amorphous In-Ga-Zn oxide (In:Ga:Zn = 3:1:1), O atom (neighbours In at 2.08 Å (which has 5 O), In at 2.11 Å (6 O), In at 2.16 Å (5 O)), defect-free, quenched sample 3, 1 eV broadening, energy scale calibrated to ZnO's measured peak
functional: LAK with a full core hole on r2SCAN geometries
remark: such values missed their lab check; a learned potential made the glass
E_onset (O K-edge, σ = 0.25 Mb): 531.28 eV
center of mass of the O K-edge XAS spectrum between 528 and 548 eV: 538.00 eV
energy position of peak 1 of 3 in the O K-edge X-ray absorption near-edge structure: 532.8 eV
position of the 2nd of 3 oxygen K-edge absorption peaks: 536.5 eV
O K-edge XAS peak energy E_peak (3rd of 3): 543.8 eV

amorphous multicomponent oxide with In, Ga and Zn cations in a mole ratio of 4:2:3, O atom (bonded to 4 In; 2.63 Å from the defect) at an O vacancy (charge 0; the missing O was bonded to 3 In and 1 Zn; nearest metals In at 1.7 Å, In at 2.1 Å, Zn at 2.4 Å, In at 2.7 Å and Zn at 3.1 Å)
functional: HSE06 on r2SCAN geometries
remark: such values missed their lab check; a learned potential made the glass; it may ionize in a larger cell
¹⁷O quadrupolar coupling constant C_Q: -4.22 MHz

reaction Ir(acac)* + H* → Ir* + Hacac* on Ir(111), Hacac: acetylacetone (enol), acac: acetylacetonate
functional: harmonic transition-state theory on RPBE//rev-vdW-DF2
remark: only an estimate, as no saddle converged
base-10 logarithm of the per-site forward rate constant in s⁻¹ at 200 °C and unit coverages: -1.7
base-10 logarithm of the per-site forward rate constant in s⁻¹ at 300 °C and unit coverages: 1.0
base-10 logarithm of the per-site forward rate constant in s⁻¹ at 400 °C and unit coverages: 3.0
log10(k_rev/s⁻¹) at 300 °C, per site at unit coverages: 10.0

titanium in place of an tantalum atom in amorphous Ta50C25N25, arithmetic mean over sites
functional: RPBE on r2SCAN geometries
remark: not checked against measurements; a learned potential made the glass; sites were chosen for an easy hop of the host's atom
defect-pair binding energy with a neighbouring V_Ta (positive: attractive, negative: repulsive): -0.12 eV
hopping barrier to a neighbouring vacant Ta site: 0.72 eV
vacancy-hop activation energy relative to Ta self-diffusion (migration barrier difference minus binding energy): -0.41 eV

tetragonal BaTiO3 (P4mm), Rh on Ti's site, with the pure elements as reservoirs
functional: r2SCAN with HSE06 band edges
remark: the perfect host is probably unstable at 0 K; not checked against measurements
defect formation energy with EF halfway between the VBM and CBM: 7.66 eV
favoured charge state with the Fermi energy at the middle of the band gap: -1 e

O-covered Cu(100) surface at θ = 0.25 ML
functional: RPBE
remark: the added element's arrangement is assumed
WF: 4.90 eV

layer of surface-bound SiH on a (110) slab of tetragonal MoSi2 terminated by both Mo and Si atoms, in-plane cell area 1.25 nm²
functional: rev-vdW-DF2
remark: not checked against measurements; at best metastable in rev-vdW-DF2
average formation energy per adsorbed species at 11.2 per square nanometre, relative to SiH4 and H2 in the gas phase: -0.57 eV

unsupported (001) nanosheet comprising 6 cationic layers of t-HfO2 (P42/nmc), orientation given in the axes of a 3.6 × 3.6 × 5.2 Å cell, both faces clean
functional: one-shot HSE06 on r2SCAN+rVV10 orbitals and geometries
remark: not checked against measurements; the k-mesh can miss a band edge
ionisation energy (mean of both faces): 8.46 eV
χ (mean of both faces): 2.96 eV
computed bandgap (counting any surface states): 5.50 eV

amorphous In-Zn oxide (In:Zn = 1:1), nearest metal to an H on metal at an O vacancy holding two H (charge 0)
functional: HSE06 on r2SCAN geometries
remark: such values missed their lab check, which had only other elements; a learned potential made the glass; most sites include a lasting rearrangement of the glass
mean absolute ¹¹⁵In NQCC (C_Q) for 5 sites occupied by In: 276 MHz
minimum magnitude of the ¹¹⁵In quadrupolar coupling constant C_Q over 5 In sites: 108 MHz
¹¹⁵In nuclear quadrupole coupling constant C_Q (absolute value, maximum over 5 indium sites): 413 MHz
SD (1σ) of abs(C_Q) for ¹¹⁵In over 5 In sites: 114 MHz

glassy InGaZnO4, In atom (bonded to 5 O; 3.28 Å from the defect) at interstitial H (charge -1; as H on metal; nearest metals Zn at 1.6 Å, In at 1.9 Å, Zn at 2.6 Å, Ga at 3.0 Å and In at 3.3 Å)
functional: r2SCAN
remark: such values missed their lab check, which had only other elements; a learned potential made the glass; usually not the lowest form at this charge
indium-115 quadrupolar coupling C_Q: 275 MHz
EFG tensor asymmetry: 0.63

aqueous half-reaction [PtCl3(OH)(H2O)2] + 2 e⁻ ⇌ [PtCl3(OH)]²⁻ + 2 H2O
functional: ωB97M-V/SMD//B3LYP-D4 with 12 explicit outer waters plus a DLPNO-CCSD(T) correction found without them
remark: the method's mean absolute error on like measurements is 0.09 V
E° vs SHE: 0.75 V

wurtzite Al0.67Sc0.33N(0001) film sandwiched between two Rh(110) electrodes under short-circuit boundary conditions, 8 cation planes thick, ordered alloy with zigzag chains of the rarer cation, fcc Rh strained to fit the film, abrupt single-domain model, at the interface that the polarization points toward
functional: r2SCAN+rVV10
remark: not checked against measurements; the electrode is strained by up to 5.0%
interface distance d from the film's terminal cations to the electrode's first atomic layer: 1.90 Å
first-layer buckling of the electrode: 0.16 Å
Q_Bader/A of the electrode's nearer half: -4.55 e/nm²
mean QTAIM charge of the outermost N atoms in the film: -2.14 e
Δz_max of the film's N beyond its outermost cations: -0.39 Å

bare Al(111), surface Al atom (bonded to 2 Al, and to O and Mo of the adsorbate; 2.2 Å above the adsorbate-free surface's top heavy atom) beside the adsorbed product of the step MoO2Cl* → MoO2* + Cl* (earlier: MoO2Cl2 dissociates at its bond to Cl), coverage 0.91 per nm²
functional: PBEsol ΔSCF on r2SCAN+rVV10 geometries
remark: its lab check passed, but had no case like this; the product may have lower forms
aluminum 2p3/2 electron binding energy below the Fermi level after calibration against a single experimental peak: 72.82 eV
Al 2p3/2 binding energy shift relative to the substrate peak: 0.18 eV

Ti on W's site beside O on Se's site in free-standing monolayer 2H-WSe2
functional: HSE06
remark: such sites, shapes and spins missed their lab check
O–Ti bond length to the nearest neighbor (q = 0): 1.97 Å
Bader charge of O for the defect in charge state 0: -1.20 e
total spin moment, charge state -1: 1 Bohr magnetons
Ti–O bond length to the nearest neighbor (q = -1): 1.97 Å
Bader charge of Ti for the defect in charge state -1: 1.69 e
O–Ti bond length to the nearest neighbor (q = -1): 1.97 Å

neutral Ta atom interacting with a neutral Tl atom in vacuum, lowest-energy state found, zero impact parameter, as a function of c.m. collision energy
functional: scalar-relativistic PBE0
remark: not checked against measurements
apsis of the collision at 300 eV: 1.022 Å
apsis of the collision at 1000 eV: 0.779 Å
apsis of the collision at 3000 eV: 0.588 Å

4H-SiC(0001), with one OH on each top Si atom, ordered monolayer of the silanetriol C12H28O3Si (O-H* + R-Si(OH)3 → O-Si(OH)2R* + H2O, R = dodecyl), 4.07 molecules per nm², 1 per cell
functional: optB88-vdW on rev-vdW-DF2 geometries
remark: this kind of calculation missed its lab check; on the hexagonally stacked one of this polytype's two terraces; such changes were mostly too negative; the silanes aren't cross-linked
work function shift relative to the uncoated surface, from the vacuum potential step in the absence of band bending: 0.38 eV